amorphous InGaZnO_x (In/Ga/Zn molar ratio 2/3/1), O atom (bonded to 2 Ga and 1 Zn; 1.89 Å from the defect) at interstitial H (charge +1; as a hydroxyl; nearest metals Ga at 2.4 Å, In at 2.5 Å, Ga at 2.5 Å, Ga at 2.8 Å and Ga at 3.0 Å) / HSE06 on r²SCAN geometries (remark: such values missed their lab check; a learned potential made the glass; includes a lasting rearrangement of the glass) / quadrupole coupling C_Q of ¹⁷O: 4.24 MHz
AlN (space group No. 186), vanadium on the aluminum sublattice at a threading mixed dislocation with b = 1/3⟨11-23⟩, b = 1/3⟨11-23⟩, line direction [0001], slip plane (1-100), lowest-energy core found, one defect every 10.0 Å along the line / r2SCAN / distance from V to its nearest atom (at the core, charge 0): 2.00 Å / Löwdin charge of V (at the core, charge 0): 1.24 e / Hirshfeld moment of V (at the core, charge 0): 1.73 μB / distance of its best site from the core's centre (charge 0): 3.8 Å / excess Voronoi volume of its best site in the clean core (charge 0): 15.1 %
HfO2 (space group No. 29), N substitutional on O adjacent to a C substitutional on O, charge 0, spin 1/2, on the O site with 4 Hf at a mean 2.18 Å and the O site with 4 Hf at a mean 2.18 Å, about C1 symmetry, nucleus: Hf with 6 O at 2.07 to 2.22 Å and 1 C at 2.37 Å, 2.37 Å from the atom with the most spin / PBEsol on HSE06 geometries (remark: the electron may be partly the host's own) / net spin on the atom (in its Voronoi cell): 0.064 electrons
the aqueous cleavage of the Si-Si bond of SiF3-SiF3 (a cluster model of silicon) by OH⁻, 3 further explicit waters, etchant at 1 mol/L, associative path / ωB97M-V/C-PCM//B3LYP-D4 (remark: this method missed its lab check; in ωB97M-V/SMD it lies below a neighboring minimum, so is no barrier from that side) / Gibbs energy of the fourth transition state relative to the separated reactants (Si-O forms and 2 H transfers, 25 °C): -105.5 kJ/mol